{"compound": "MgZnCdS2Se", "space_group": "Cc", "method": "r2SCAN", "electron effective mass [electron masses]": 0.20}